Within HSE, W2KrS4 (P-6m2) is found to have a calculated electronic band gap of 2.2 eV.
SbBr3 (P63) was studied in HSE, where its calculated electronic band gap equals 3.6 eV.
Cs2CuScCl6 (I4/mmm) (ISPIN = 1) was studied in HSE, where its calculated electronic band gap equals 3.8 eV.
Within GGA-PBEsol, Ra4AuHg2Tl (R-3m) is found to have a calculated electronic band gap of 0.0 eV.
HgCd2Br6 (C2/m) was studied in HSE, where its calculated electronic band gap equals 3.1 eV.
Within HSE, Sr2TiSnO6 (P21/c) is found to have a calculated electronic band gap of 4.8 eV.
CsKO (P4/nmm) was studied in HSE, where its calculated electronic band gap equals 2.9 eV.
zinc-blende GeSi (F-43m) was studied in HSE, where its calculated electronic band gap equals 1.1 eV. Experiment gives Si0.5Ge0.5 (alloy, amorphous) an optical gap of 1.45 eV (film, hydrogenated a-Si,Ge:H, about 50 at.% Ge, glow discharge, Tauc plot).
Within HSE, HgUO4 (R-3m) is found to have a calculated electronic band gap of 3.2 eV.
BaInGeH (P3m1) was studied in HSE, where its calculated electronic band gap equals 0.9 eV.
As2O3Te2Cl8 (I4_1/amd) was studied in r2SCAN+rVV10, where its calculated electronic band gap equals 3.1 eV.
Within GW (G₀W₀@r2SCAN), RbHClF (Pmn21) is found to have a calculated electronic band gap of 9.0 eV.